First-principles data

amorphous SiO$_2$ surface with an OH density of 4.1 nm⁻², SiH2I2 adsorbed, 1.45 nm² cell, gas at 10 Pa by transition-state theory on r²SCAN+rVV10 (remark: not checked against measurements; one patch of a glass that a learned potential made; the slab has a lower form) → log10 θ$_{mol}$,eq (fractional, non-reactive) at 250 °C -6.9
Cl in place of one Ta atom 3.3 Å below the Si-terminated TaSi2(10-12) surface, Cl relaxes off the site by rev-vdW-DF2 (remark: a host atom moved far off its site; metastable, as a structure with a displaced host atom lies over 1 eV lower) → vertical position of Cl above the clean surface's outermost atoms -2.56 Å, off-centre displacement of the chlorine atom 1.16 Å, minimum Cl–Si interatomic distance 2.41 Å, minimum Cl–Ta interatomic distance 2.58 Å, partial charge on Cl from Bader analysis -0.75 e, maximal displacement magnitude among host atoms 1.42 Å
reaction Ir(acac)(CO)2* → Ir(CH3C(O)CC(CH3)O)(CO)2* + H* on Ir(111) precovered with 5.6 CO per nm², 1.61 nm² cell, acac: acetylacetonate by optB88-vdW//rev-vdW-DF2 (remark: the same calculation in rev-vdW-DF2 missed its lab check on clean surfaces' barriers) → energy barrier for the surface reaction from the adsorbed initial state 1.34 eV, activation energy of the reverse reaction from the separately adsorbed products 1.62 eV, TS energy vs. gas-phase reactant -0.82 eV
polar o-ZrO$_2$ with 6.25% of the cations replaced by Ge, stress-free, one quasi-random Zr30Ge2O64 cell, uniform polarization reversal through the tetragonal structure by DFT-PBEsol (remark: not checked against measurements) → energy barrier for polarization reversal 20.8 meV per formula unit, energy offset of the reversed-polarization state from the starting state, without dopant migration 9.2 meV per formula unit, P$_{sp}$ (half the switching charge along c) 45.3 μC cm⁻²
gaseous GeF(OH), name: fluoro(hydroxo)germanium by PBE0-D3(BJ)//ωB97X-D3(BJ) (remark: not checked against measurements) → vertical ionization energy 11.02 eV, adiabatic IE 10.46 eV, vertical EA 0.26 eV, electron affinity (adiabatic) 0.46 eV, vertical photodetachment energy of the anion 0.62 eV
Cl on O's site in amorphous In-Ga oxide (In:Ga = 2:1) by DFT (r2SCAN) (remark: a learned potential made the glass; not checked against measurements; only 4 of 8 sites gave a value; the sites that gave a value needn't be typical) → O vacancy filling energy standard deviation across sites (½Cl$_2$ as the source, initial charge 0, final charge +1, Fermi energy at the CBM) 0.63 eV, O vacancy filling energy standard deviation across sites (½Cl$_2$ as the source, initial charge +2, final charge +1, Fermi energy at the CBM) 0.20 eV
Ru Σ7 (0001) twist GB (hcp) with Mo, substituting on the most open Ru site, one solute atom per 1.33 nm² by DFT (r2SCAN) (remark: this method missed its lab check) → segregation energy ΔE$_{seg}$ from a bulk Ru substitutional site (negative if bound) -0.12 eV
wurtzite GaN [P6$_3$mc], interstitial Cl ($\mathrm{Cl_{i}}$), in the lowest form on its migration path by hybrid DFT (HSE06) (remark: a rival form or path lies close; not checked against measurements) → lowest principal value of the elastic dipole tensor for q = +1, E$_F$ = E$_{VBM}$ (positive = expansive) 15.3 eV, middle of the three eigenvalues of the elastic dipole P, charge state q = +1, Fermi level pinned at the VBM, P > 0 for expansion 22.7 eV, largest principal value of the elastic dipole tensor in charge state +1 with the Fermi level at the VBM (positive for lattice expansion) 31.7 eV
V_O filled by one H in amorphous In-Ga-O, In:Ga = 1:5 by DD-PBE0 (remark: a learned potential made the glass; not checked against measurements) → std. dev. of ΔE$_r$ per H over sites, vacancy filled from H$_2$ gas, charge 0 when empty and +1 when filled, Fermi level at the conduction band minimum 0.39 eV, std. dev. of ΔE$_r$ per H over sites, vacancy filled from H$_2$ gas, charge +2 when empty and +1 when filled, Fermi level at the conduction band minimum 0.63 eV
the gas-phase dissociation SiH2(NHtBu)2 → SiH(NHtBu)2 + H by B2GP-PLYP-D3(BJ)//ωB97X-D3(BJ) (remark: not checked against measurements) → BDE at 0 K 3.89 eV
amorphous Si$_3$N$_4$ film surface with NH$_2$ and NH site densities of 4.3 and 4.3 nm⁻², respectively, (benzene)(1,3-cyclohexadiene)ruthenium adsorbed on a full inhibitor layer of acetic acid (bound by AcOH + NH2* → C2H3O2* + NH3; 4.3 per nm²), 1.16 nm² cell by r²SCAN+rVV10 (remark: one patch of a glass that a learned potential made; the slab has a lower form) → closest H···O contact, H of the molecule to O of an inhibitor 2.44 Å, height of the precursor Ru atom above the topmost heavy atom of the undisturbed layer 1.6 Å, net molecular charge in the adsorbed state (Bader partitioning) 0.02 e
the reaction 1/2 [IrCl3]2(g) + 1/2 Si2H6(g) → IrSi(s) + 3 HCl(g) by ωB97M(2) with measured sublimation enthalpies and rev-vdW-DF2's formation energy of the solid (remark: the same calculation in ωB97M-V missed its lab check) → ΔH_298K for the reaction -3.54 eV